Computed values

PBEsol gives La-doped wurtzite Al0.67Sc0.33N with La on 16.7% of cation sites ((0001) layer biaxially strained by -1%, one Al24Sc16La8N48 quasirandom cell, no configurational averaging) (remark: the same calculation in HSE06 missed its lab check) a computed VBM–CBM gap (counting any defect levels) of 2.12 eV.
HSE06 on r2SCAN+rVV10 geometries gives Gd+Nb co-substituted ZrO2 with the tetragonal P42/nmc structure (cation-site fractions: 3.12% Gd, 3.12% Nb) (fully relaxed, single Zr30GdNbO64 SQS) (remark: not checked against measurements; 4f levels left out) a computed VBM–CBM gap (counting any defect levels) of 4.98 eV.